Simulation summary

formula & space group & method & shear modulus [GPa] & Young's modulus [GPa] \\
\hline
CrGe$_{2}$ (chromium germanide) & P6$_{2}$22 & DFT-PBEsol & 110 & 268 \\
AgCa$_{3}$O$_{32}$P$_{8}$V$_{4}$ & C2/m & r²SCAN+U & 51 & 126 \\
lutetium digermanate (Lu$_{2}$Ge$_{2}$O$_{7}$) & C2/m & DFT (LDA) & 53 & 141 \\
La4NiIr3 & Pmm2 & DFT-r2SCAN & 22 & 59 \\
Ti$_{3}$Ta$_{2}$C$_{4}$ (titanium tantalum carbide) & C2/m & DFT-PBEsol & 163 & 398 \\
Al$_{7}$Gd$_{8}$O$_{24}$Sb & P$\bar{1}$ & DFT-r2SCAN & 87 & 227 \\
BaSr$_{7}$Ti$_{8}$O$_{24}$ (barium strontium titanium oxide) & Pm$\bar{3}$m & DFT-r2SCAN & 120 & 298 \\
Ti5Ir & C2/m & DFT-r2SCAN & 71 & 184 \\
gudmundite (FeSSb) & - & r²SCAN+rVV10 & 108 & 255 \\
Th-Sc compound ThSc$_{2}$ & Cmcm & DFT-r2SCAN & 18 & 49 \\
Cd$_{8}$P$_{32}$Si$_{16}$TaZn$_{7}$ & I$\bar{4}$ & DFT-r2SCAN & 46 & 116 \\
Ag$_{16}$O$_{32}$Si$_{7}$SnZn$_{8}$ & P1 & DFT-r2SCAN & 17 & 50 \\
La2Be2O5 & C2/c & DFT-r2SCAN & 82 & 210 \\
RbMn4Se8 & R-3m & DFT-r2SCAN & 11 & 27 \\
Ti11Co4Ga9 & Cmmm & DFT-r2SCAN & 68 & 175 \\
Cs-Au-Bi compound Cs$_{3}$Au$_{3}$Bi$_{2}$ & R$\bar{3}$m & r²SCAN+rVV10 & 7 & 19 \\